First-principles data

free-standing (011) slab of polar orthorhombic (Pca21) HfO2 with 8 cation layers, [001] polar axis, 1×2 in-plane cell, 1 F⁻ per 74 Å² cell added to the positive side, each paired with one F replacing O on the negative side | one-shot HSE06 on r2SCAN+rVV10 orbitals and geometries (remark: not checked against measurements) | energy of the crystal that it was cut from relative to the bulk monoclinic (P21/c) phase: 71.9 meV per cation
unsupported 6-cation-layer Hf0.5Zr0.5O2 (010) slab cleaved from the centrosymmetric orthorhombic Pbcn phase, indexed with a = 4.9 Å, b = 5.7 Å, c = 5.2 Å, alternating Hf/Zr layers, coverage of 2 H2O per 26 Å² surface cell on each side | one-shot HSE06 on r2SCAN+rVV10 orbitals and geometries (remark: not checked against measurements) | energy of the crystal that it was cut from relative to the bulk monoclinic (P21/c) phase: 82.2 meV per cation
a free-standing (001) film of 4 cation layers cut from tetragonal (P42/nmc) ZrO2, indexed on a 3.6 × 3.6 × 5.2 Å cell, in-plane lattice relaxed, with areas as cut, bare | PBEsol on r2SCAN+rVV10 geometries (remark: not checked against measurements) | energy of the crystal that it was cut from relative to the bulk monoclinic (P21/c) phase: 78.7 meV per cation